First-principles data

## WAg2Ni2 [C2/m, monoclinic], -2% (001) biaxial strain
r2SCAN results
density of states within about 0.2 eV of the Fermi level: 0.408 states/eV per atom

## Pb7SSe5Te [R3m, rhombohedral], ε_[0001] = -1.5%, uniaxial
PET-OMat-S (machine-learned potential) results
energy relative to the unstrained cell: 0.755 meV/atom
uniaxial stress, positive in tension: -0.527 GPa

## CO2 [Pnma]
r2SCAN+rVV10 results
hole mass (harmonic mean over directions): 4.189 m_e

## In2S2Se [I41md, tetragonal]
PET-OMat-S (machine-learned potential) results
elastic constant C44: 0.97 GPa
Poisson's ratio (Hill average): 0.398